First-principles data

The (201) surface of Nb3Ru4Zn (P4/mmm) was studied in r2SCAN, where its work function equals 3.88 eV.

The (10-1) surface of monoclinic Tb4Co2C3 (P2/m) was studied in r2SCAN, where its work function equals 4.23 eV.

The (111) surface of YNiBN (P4/nmm) (no spin) was studied in r2SCAN+rVV10, where its work function equals 3.15 eV.

The (310) surface of tetragonal PtPb2 (I4/mcm) was studied in r2SCAN, where its work function equals 3.96 eV.